DFT results

DFT (LDA) predicts that HfPdPb (space group F-43m) (remark: without LO-TO splitting) has a top zone-centre optical mode of 185 cm-1.